{"formula": "TlSrBr2Cl", "sg": "Cmcm", "xc": "r2SCAN+rVV10", "net magnetic moment [μB/atom]": 0.0}
{"formula": "Ca3SnSe4", "sg": "Pm-3m", "xc": "r2SCAN+rVV10", "volume [Å³/atom]": 26}
{"formula": "AgCuAuTaTe4", "sg": "P-42m", "xc": "r2SCAN+rVV10", "density [g/cm³]": 7.55, "energy above competing phases [meV/atom]": 13, "cohesive energy [eV/atom]": 3.91}
{"formula": "Hg2Ta2O7", "sg": "Fd-3m", "xc": "r2SCAN+rVV10", "calculated least direct gap [eV]": 1.62}
{"formula": "potassium aluminum tungstate", "sg": "P-3m1", "xc": "r²SCAN", "formation energy [eV/atom]": -2.6}
{"formula": "LuY3O6", "sg": "R-3", "xc": "HSE", "net magnetic moment [μB/atom]": 0.0}
{"formula": "CaCo3As8O16", "sg": "P-4b2", "xc": "r2SCAN+U", "calculated band gap [eV]": 2.3}
{"formula": "W3Si4", "sg": "I4/mmm", "case": "(1 1 0) surface plane", "xc": "r²SCAN", "surface energy [J/m2]": 2.4}
{"formula": "CsMgBi", "sg": "P63/mmc", "xc": "r²SCAN", "density [g/cm³]": 4.66, "energy above competing phases [meV/atom]": 118, "cohesive energy [eV/atom]": 2.07}
{"formula": "FePtP6", "sg": "P2/c", "xc": "r²SCAN", "formation energy [eV/atom]": -0.4}
{"formula": "BiCd2Te4", "sg": "R-3m", "xc": "r2SCAN+rVV10", "net magnetic moment [μB/atom]": 0.0}
{"formula": "AcP", "sg": "Fm-3m", "xc": "the study of doping limits (r2SCAN, against HSE06's band edges)", "p-type doping limit above the valence-band top [eV]": -0.19, "n-type doping limit below the conduction-band bottom [eV]": -2.40}